RPBE//rev-vdW-DF2 run on the reaction SiH2Br2* → SiHBr2* + H* on Sc/Si-terminated ScSi(010) (axes c < a < b) (remark: it probably has a faster way to split; further bonds break past the saddle) finished: saddle-point energy with respect to the gaseous reactant = -1.53 eV
LDA on r2SCAN+rVV10 geometries run on (001)-oriented polar orthorhombic Hf0.5Zr0.5O2 (space group Pca2_1) between short-circuited (110)-oriented tungsten electrodes, N = 8 cation planes, ordered solid solution, bcc W coherently strained to the film, abrupt single-domain slab, P measured from cubic Fm-3m fluorite, one monolayer of Ru in place of the top electrode's first plane (remark: not checked against measurements; an electrode reconstructed) finished: up-minus-down polarization difference in n-type SBH, averaged over both electrodes = 0.05 eV, [E(P↑) − E(P↓)]/A = -0.65 J m-2
HSE06 hybrid DFT run on Zn on Si's site near the interface of amorphous SiO2 on amorphous InGaZnO4, 5.3 Å into the amorphous SiO2 from interface 1, at a site bonded to 4 O (remark: one site in one model; a metastable level; involves a charge at which the stack's own anions bond to each other; this method missed its lab check) finished: 0/-1 CTL referenced to the VBM of amorphous InGaZnO4 = 2.55 eV, (0/-1) charge transition level below the CBM of amorphous InGaZnO4 = 0.07 eV, 0/-1 CTL referenced to the VBM of amorphous SiO2 = 3.28 eV, (0/-1) charge transition level below the CBM of amorphous SiO2 = 4.19 eV
r2SCAN meta-GGA run on amorphous Ga-Zn mixed oxide with a molar Ga-to-Zn ratio of 1:2, O atom (bonded to 1 Ga and 3 Zn; 3.58 Å from the defect) at an O vacancy (charge +2; the missing O was bonded to 1 Ga and 2 Zn; nearest metals Zn at 2.0 Å, Ga at 2.0 Å, Zn at 2.2 Å, Ga at 3.2 Å and Zn at 3.2 Å) (remark: not checked against measurements; a learned potential made the glass; includes a lasting rearrangement of the glass; without the cell's charged background, about 0.2 eV higher per unit of positive charge; with the core hole its sign may differ) finished: O 1s binding energy shift in the initial-state approximation, relative to the O mean in the pristine film = -0.17 eV, O 1s binding energy shift in the initial-state approximation, relative to the same atom without the defect = -0.23 eV
r2SCAN meta-GGA run on 4H-SiC (P63mc) with Tl on 6.25% of the C sites (3.0×10²¹ cm⁻³), periodic array of neutral dopants, site beside 4 Si (hexagonal), at the undoped r2SCAN lattice, site symmetry 3m, no spin-orbit coupling (remark: not checked against measurements; the structure may be peculiar to so small a cell; another form is close in energy, and other methods may prefer it) finished: Tl p level center in the CB above the VBM = 3.22 eV, bottom of the Tl p level in the conduction band (above the valence band edge) = 2.97 eV, top of the Tl p level in the conduction band above the valence band edge = 3.65 eV, Tl p level filling (conduction band) = 0.0 %, share on Tl of the Tl p level in the conduction band = 34 %
HSE06 ΔSCF run on SiO2-covered Si3N4, Si atom (bonded to 1 O at 1.62 Å and 3 N at 1.68 to 1.77 Å; bonded to the added O; 2.2 Å into the amorphous Si3N4 from the interface) at interstitial O (charge 0; 2.4 Å into the amorphous Si3N4 from the interface) in a stack (remark: atoms' shifts narrowly missed their lab check; one small model of the interface; atoms move off their sites; the frozen core made Si's shifts 12% too large in test molecules) finished: ΔEB(Si 2p) relative to the same atom in the defect-free system = -0.49 eV
harmonic transition-state theory on RPBE//rev-vdW-DF2 run on the reaction SiH3N(C(CH3)(NCH(CH3)2))(CH(CH3)2)* → iPr-amd* + SiH3* on Cu(111), iPr-amd: N,N'-diisopropylacetamidinate finished: log10 of the reverse rate coefficient in s⁻¹ per surface site at 300 °C, for unit coverages of the reacting species = 3.3, base-10 logarithm of the reactive sticking coefficient at 300 °C = -23.5
LAK on r2SCAN geometries run on a-In–Ga–Zn–O with cation ratio In:Ga:Zn = 1:1:2, H atom (neighbours Ga at 1.63 Å (which has 3 O), Zn at 1.92 Å (3 O); nearest O at 2.82 and 2.86 Å) at an O vacancy holding one H (charge +1; as H on metal; the missing O was bonded to 2 Ga and 1 Zn; nearest metals Ga at 1.8 Å, Zn at 2.2 Å, Ga at 2.9 Å, Zn at 3.1 Å and Zn at 3.2 Å) (remark: such values missed their lab check, which had only other elements; a learned potential made the glass; includes a lasting rearrangement of the glass) finished: ²H quadrupolar coupling constant (C_Q) = 0.075 MHz, EFG asymmetry parameter η = 0.13
r2SCAN+rVV10 run on Cl/NH-terminated β-Si3N4(0001) (6.0 Cl/nm², 6.0 NH/nm²), etch step (*N)SiCl3 + HCl(g) → *NH + SiCl4(g) (HCl breaking the last Si-N back bond; once the site has reacted with 2 HCl), 1.50 nm² supercell (remark: includes the strain of a crowded layer) finished: product N-H bond length (new bond) = 1.01 Å
GGA-PBEsol run on α-cristobalite SiO2(101) slab bearing 4.9 single silanols (≡Si-OH) per square nanometer of surface, band of the O-H stretch of weakly hydrogen-bonded OH bonded to Si (the lower in wavenumber of 2 such; one mode per cell) at the reacting site after the step O-H* + HfCp2Me2 → O-Hf(C5H5)2Me* + CH4, 1.6 nm² supercell (remark: the product may have lower forms) finished: d_avg of the bonds involved in the stretching mode = 0.987 Å
r2SCAN with HSE06 band edges run on ordered In0.25Al0.75As [P-43m], point defect Re_Al, ordered alloy, under the most favorable growth conditions for the defect, Δμ_Re = 0 eV and Δμ_Al = -1.09 eV relative to the elemental phases (remark: not checked against measurements) finished: ΔEf(q = -3) with the Fermi energy at the VBM = 9.65 eV, formation energy with the Fermi level at midgap = 2.84 eV
HSE06 hybrid DFT run on cubic lanthanum(III) oxide, point defect F_i (remark: the guest may have taken a host atom's site) finished: nearest-neighbour F–La distance, charge state +1 = 2.51 Å